DFT results

[r²SCAN] monoclinic Sc4Fe2Ga5 (No. 10): electric field gradient (EFG) Vzz at iron nuclei = 3.78 ×10²¹ V/m², electric field gradient asymmetry η at the iron nucleus = 0.29
[r2SCAN+U] hexagonal Mn4OF6 (No. 186): electric field gradient (EFG) Vzz at oxygen nuclei = 0.31 ×10²¹ V/m², electric field gradient asymmetry η at the oxygen nucleus = 0.22, magnitude of the O quadrupole coupling constant = 0.193 MHz, highest zero-field quadrupole resonance frequency of the O nuclei = 0.057 MHz
[r²SCAN] tetragonal Zr5Co2Pt (No. 140): electric field gradient (EFG) Vzz at cobalt nuclei = 3.50 ×10²¹ V/m², electric field gradient asymmetry η at the cobalt nucleus = 0.61, magnitude of the Co quadrupole coupling constant = 35.5 MHz, highest zero-field quadrupole resonance frequency of the Co nuclei = 7.31 MHz
[r2SCAN+rVV10] monoclinic Ni5PdTe12 (No. 12): electric field gradient (EFG) Vzz at palladium nuclei = 1.97 ×10²¹ V/m², electric field gradient asymmetry η at the palladium nucleus = 0.10, magnitude of the Pd quadrupole coupling constant = 31.4 MHz, highest zero-field quadrupole resonance frequency of the Pd nuclei = 9.39 MHz
[r²SCAN] AgNb4O9(AsO4) (Cmcm): electric field gradient (EFG) Vzz at silver nuclei = -11.1 ×10²¹ V/m², electric field gradient asymmetry η at the silver nucleus = 0.92, electric field gradient (EFG) Vzz at arsenic nuclei = -0.74 ×10²¹ V/m², electric field gradient asymmetry η at the arsenic nucleus = 0.02, magnitude of the As quadrupole coupling constant = 5.56 MHz, highest zero-field quadrupole resonance frequency of the As nuclei = 2.78 MHz
[r²SCAN] hexagonal SrPt3Al2 (No. 191): electric field gradient (EFG) Vzz at strontium nuclei = 2.74 ×10²¹ V/m², electric field gradient asymmetry η at the strontium nucleus = 0.00, magnitude of the Sr quadrupole coupling constant = 20.2 MHz, highest zero-field quadrupole resonance frequency of the Sr nuclei = 3.37 MHz, electric field gradient (EFG) Vzz at aluminum nuclei = -2.23 ×10²¹ V/m², electric field gradient asymmetry η at the aluminum nucleus = 0.00
[r²SCAN] SrCaTc2O8 (I-4): electric field gradient (EFG) Vzz at strontium nuclei = -0.64 ×10²¹ V/m², electric field gradient asymmetry η at the strontium nucleus = 0.00, magnitude of the Sr quadrupole coupling constant = 4.69 MHz, highest zero-field quadrupole resonance frequency of the Sr nuclei = 0.782 MHz, electric field gradient (EFG) Vzz at calcium nuclei = -0.20 ×10²¹ V/m², electric field gradient asymmetry η at the calcium nucleus = 0.00
[r2SCAN+U] monoclinic Na3Y2MoO6 (No. 12): electric field gradient (EFG) Vzz at yttrium nuclei = 7.04 ×10²¹ V/m², electric field gradient asymmetry η at the yttrium nucleus = 0.04, electric field gradient (EFG) Vzz at molybdenum nuclei = 1.05 ×10²¹ V/m², electric field gradient asymmetry η at the molybdenum nucleus = 0.34, magnitude of the Mo quadrupole coupling constant = 0.559 MHz, highest zero-field quadrupole resonance frequency of the Mo nuclei = 0.164 MHz